{"formula": "wurtzite SiGe", "sg": "P6_3mc", "xc": "Tersoff (force field)", "energy difference ΔE with respect to the Cm phase [meV per atom]": 1.38}
{"formula": "rutile SnO2", "sg": "P42/mnm", "xc": "DFT (LDA)", "harmonic mean of the directional hole effective masses [m_e]": 1.373}
{"formula": "LaTe3", "case": "two-dimensional crystal", "xc": "DFT-PBEsol", "remark": "doubtful", "density of states N(E) averaged over approximately EF ± 0.2 eV [states/eV per atom]": 0.240}
{"formula": "SrCaO2", "sg": "R-3m", "case": "at 6 GPa", "xc": "PW91", "remark": "without LO-TO splitting", "ω_max(Γ) [1/cm]": 467}
{"formula": "Ba3Au2", "sg": "R-3", "case": "-2% biaxial strain in the (0001) plane", "xc": "DFT-PBEsol", "unit cell dimension a [Å]": 9.748, "cell parameter along the c axis [Å]": 19.28, "D_calc [g cm⁻³]": 7.592, "average nearest-neighbor distance [Å]": 3.274, "shortest bond length from Au to its first coordination sphere [Å]": 3.259, "largest Au–ligand distance in the first coordination shell [Å]": 3.553}
{"formula": "Na2ZnSe2", "sg": "P2_1/c", "xc": "SevenNet-l3i5 (machine-learned potential)", "mean atomic volume [Å^3/atom]": 24.9}
{"formula": "hexagonal WC", "sg": "P-6m2", "case": "+0.5% biaxial strain in the (0001) plane", "xc": "DFT (r2SCAN)", "density of states N(E) averaged over approximately EF ± 0.2 eV [states/eV per atom]": 0.135, "energy difference ΔE with respect to the unstrained lattice [meV per atom]": 1.451, "mean in-plane stress σ∥ (positive = tensile) [GPa]": 4.461}
{"formula": "Co2Pt5NiSi8", "sg": "Cm", "case": "+1% uniaxial strain along [100]", "xc": "DFT-PBEsol", "largest Ni–ligand distance in the first coordination shell [Å]": 2.820, "mean transverse normal strain [%]": -0.327}